First-principles data

rev-vdW-DF2 run on inward migration of N at the NiSi2(111) surface with Si termination, the most weakly bound atom of an adsorbed layer of 5.9 N atoms/nm² (3 per cell), with the others left on the surface, from its most stable site up to 2.58 Å deep to that 2.58 to 5.16 Å deep (remark: not checked against measurements; the layer reconstructs the surface, and other reconstructions may be lower; a whole plane shifted sideways, so it may depend on the slab's size) finished: effective barrier for the overall process, ZPE not included = 1.73 eV, change in the energy barrier on including zero-point energy = -0.03 eV, preexponential factor A at 300 °C = 9.1e+12 s⁻¹
rev-vdW-DF2//r²SCAN+rVV10 run on amorphous HfF4, ligand transfer F* + In(CH3)3 → CH3* + InF(CH3)2, which hands CH3 to a top Hf atom (originally bonded to 6 F), 1.39 nm² cell (remark: r2SCAN+rVV10 missed its lab check on barriers; no saddle was found; one site of one small amorphous model; the barrier from the intact adsorbed state is unknown) finished: overall barrier including desorption (largest rise from any state to a later one) = 2.01 eV
RPBE//r²SCAN+rVV10 run on sixfold-coordinated site on ScF3(100), ligand transfer F* + HCl → Cl* + HF, which hands Cl to a top Sc atom (originally bonded to 6 F), 1.62 nm² cell (remark: r2SCAN+rVV10 missed its lab check on barriers; a barrierless path may exist; a higher saddle may lie on the way; a lower path may exist; a more strongly bound state lies off this path) finished: overall barrier including desorption (largest rise from any state to a later one) = 0.74 eV
RPBE//r²SCAN+rVV10 run on (110) ZnF2 surface, ligand transfer F* + SiCl2(CH3)2 → Cl* + SiFCl(CH3)2, which hands Cl to a top Zn atom (originally bonded to 5 F), 1.65 nm² cell (remark: r2SCAN+rVV10 missed its lab check on barriers; a more strongly bound state lies off this path) finished: overall barrier including desorption (largest rise from any state to a later one) = 0.99 eV
r²SCAN+rVV10 run on β-Si3N4(0001) surface with 6.0 NH2/nm² and 6.0 NH/nm², reaction N-H* + Sb(NMe2)3 → N-Sb(NMe2)2* + HNMe2 (first ligand exchange), 1.50 nm² cell (remark: this method missed its lab check on barriers; includes a rearrangement after desorption) finished: overall energy barrier including desorption (largest rise from any state to a later one) = 0.85 eV
r²SCAN+rVV10 on rescaled rev-vdW-DF2 geometries run on hydrogen ingress at the stepped (211) face of rhodium, the most weakly bound atom of an adsorbed layer of 9.9 H atoms/nm² (7 per cell), with the others left on the surface, from its most stable site up to 2.15 Å deep to that 2.15 to 4.3 Å deep (remark: not checked against measurements; the slab may have a lower magnetic state) finished: effective barrier for the overall process, ZPE not included = 0.48 eV
rev-vdW-DF2 run on inward diffusion of B at the Si-terminated MnP-type RhSi(011) surface, axes b < a < c, 1.3 B atoms/nm², from its most stable site up to 2.15 Å deep to that 2.15 to 4.3 Å deep (remark: not checked against measurements; metastable, as a structure with a displaced host atom lies lower) finished: effective barrier for the overall process, ZPE not included = 1.36 eV, change in the energy barrier on including zero-point energy = -0.01 eV, preexponential factor A at 300 °C = 6.1e+12 s⁻¹
ωB97M-V//r²SCAN+rVV10 run on (0001) LaF3 surface, ligand transfer F* + AlCl(CH3)2 → Cl* + AlF(CH3)2, which hands Cl to a top La atom (originally bonded to 9 F; already with 1 Cl in place of as many F), 1.33 nm² cell (remark: r2SCAN+rVV10 missed its lab check on barriers; a higher saddle may lie on the way; a lower path may exist; a more strongly bound state lies off this path; other bonds change too; the ligand ends on another atom; the products lie above the transition state; the saddle covers only part of the step; the saddle may be that of another motion) finished: overall barrier including desorption (largest rise from any state to a later one) = 1.44 eV
rev-vdW-DF2 run on outward diffusion of O at the Al/Ru-terminated RuAl(110) surface, the most weakly bound atom of an adsorbed layer of 5.3 O atoms/nm² (4 per cell), with the others left on the surface, from its most stable site 2.15 to 4.3 Å deep to that up to 2.15 Å deep (remark: not checked against measurements) finished: effective barrier for the overall process, ZPE not included = 1.09 eV, change in the energy barrier on including zero-point energy = -0.02 eV, preexponential factor A at 300 °C = 7.5e+12 s⁻¹
r²SCAN+rVV10 on rescaled rev-vdW-DF2 geometries run on inward migration of B at the NiAl(100) surface with Al termination, 1.5 B atoms/nm², from its most stable site on the surface to that up to 2.15 Å deep (remark: not checked against measurements; the saddle leads to a state with a displaced host atom) finished: effective barrier for the overall process, ZPE not included = 2.67 eV
HSE06-D3(BJ)//r²SCAN+rVV10 run on hydroxylated wz-ZnO(0001) with 5.6 bridging OH per nm², reaction O-H* + Ta(NMe2)5 → O-Ta(NMe2)4* + HNMe2 (first ligand exchange), 1.08 nm² cell (remark: r2SCAN+rVV10 missed its lab check on barriers; the path ends above the lowest product, and the step's own rise may be far lower; the polar slab has an unscreened field) finished: overall energy barrier including desorption (largest rise from any state to a later one) = 1.15 eV
rev-vdW-DF2//r²SCAN+rVV10 run on α-quartz SiO2(10-10) with 7.6 vicinal silanols per nm², etch step (*O)SiF3 + HF(g) → *OH + SiF4(g) (HF breaking the last Si-O back bond, with a neighbouring group of the surface as the proton's relay; once the site has reacted with 2 HF), 1.31 nm² cell (remark: r2SCAN+rVV10 missed its lab check on barriers; a better way to the gas may need less; a higher saddle may lie on the way; other bonds change too; the saddle covers only a later part of the step) finished: overall energy barrier (largest increase from any state to a subsequent one, including desorption) = 0.68 eV